Ba4Pd2Ge (I-42d), (001)-oriented surface | r2SCAN meta-GGA (remark: may be polar) | surface energy 0.49 J/m2
pyrochlore Sc2Si2O7 (Fd-3m) | r²SCAN0, of the electrons alone, at long wavelengths | birefringence 0.000 | refractive index 1.922; vs observed: Sc2Si2O7 (C2/m): refractive index = 1.803 (at 589 nm, greatest principal value)
CoCu3Be4 (Im-3m) | r2SCAN meta-GGA | bulk modulus 160 GPa
MoAlSi (P3_112) | DFT (PBEsol) | net magnetic moment 0.00 μB/atom
NiAs-type magnesium polonide | Boltzmann equation in r²SCAN+rVV10 | share of the lattice thermal conductivity that is tunnelling between modes at 300 K by the Boltzmann equation in r2SCAN 5.62 % | ratio of the best direction's lattice thermal conductivity to the worst's at 300 K by the Boltzmann equation in r2SCAN 1.56 | lattice thermal conductivity in its worst direction at 300 K by the Boltzmann equation in r2SCAN 1.83 W/(m K) | mean width of the phonons, as a share of their frequency, at 300 K by the Boltzmann equation in r2SCAN 6.75 % | mean lattice thermal conductivity at 300 K by the Boltzmann equation in r2SCAN 2.18 W/(m K)
(As2)(S6)2(As4O6)2 (R-3m), (10-17)-oriented surface | r²SCAN+rVV10 | surface energy 0.14 J/m2
Zr7MnCo12CuSn7 (F-43m) | DFT (PBEsol) (remark: the magnetic order is undecided) | net magnetic moment 0.14 μB/atom
strontium metavanadate (SrV2O6) (Pnma) | r2SCAN meta-GGA | formation energy -2.82 eV/atom